## NbW3S8 (P-6m2), at p = 1.5 GPa
PBE+D3(BJ) results
remark: doubtful
electronic DOS in a window of about ±0.4 eV centered on the Fermi energy: 0.186 states/eV per atom

## Cu2NiSe3 (P-6m2)
r²SCAN results
electronic DOS in a window of about ±0.4 eV centered on the Fermi energy: 0.580 states/eV per atom
spin polarization P close to the Fermi level: -40.34 %
largest local magnetic moment (spin contribution): 0.844 μ_B